Computed values

compound, space group, system, method, specific surface energy [J/m²]
(10-2) monoclinic Mn3Al2B2 surface, #10, -, r2SCAN, 2.0
(100) perovskite cadmium titanate surface, #62, -, r2SCAN, 1.1
(103) tetragonal Fe7Ni3 surface, #123, -, r2SCAN, 2.5
Cd4Te3S, P3m1, (11-20) surface, r²SCAN+rVV10, 0.3
(011) orthorhombic Dy4GaS2 surface, #63, -, r2SCAN, 1.0
PdIn4, P4/nbm, (112) surface, r²SCAN+rVV10, 0.7
(100) tetragonal YMg2Pd5 surface, #139, -, r2SCAN, 1.4
(001) orthorhombic ScAsO3 surface, #62, -, r2SCAN, 0.3
(10-10) Ta4AlC3 MAX phase surface, -, -, r2SCAN, 2.2
Hf2Cd, I4/mmm, (001) surface, r2SCAN, 1.5
(100) orthorhombic magnesium tetraboride surface, #62, -, r2SCAN, 1.9
(21-31) hexagonal LaZn5 surface, #191, -, r2SCAN, 1.1
(021) orthorhombic Hf2CuSi4 surface, #63, -, r²SCAN+rVV10, 2.1
(100) orthorhombic BaY2ZnO5 surface, #62, -, r²SCAN+rVV10, 1.4
(10-1) monoclinic Li2FeScSi4O12 surface, #5, -, r²SCAN+U, 1.3
(211) tetragonal Cs2CdSnTe4 surface, #121, -, r2SCAN, 0.2
(10-2) triclinic SrBiVO5 surface, #2, -, r2SCAN, 0.5
TaAl5, P6322, (20-21) surface, r²SCAN+rVV10, 1.7
(210) cubic CaNi2Al surface, #225, no spin, r2SCAN, 0.6
(12-32) rhombohedral Mg3WO6 surface, #148, -, r²SCAN+U, 1.2
(01-18) rhombohedral InSbTe2 surface, #160, -, r²SCAN+rVV10, 0.3
ScFe3Si2, Pmmn, (101) surface, r2SCAN, 2.2
HgGa4As4S, I-4, (130) surface, r²SCAN+rVV10, 0.8
(110) orthorhombic BaCuSn2 surface, #63, -, LDA, 0.7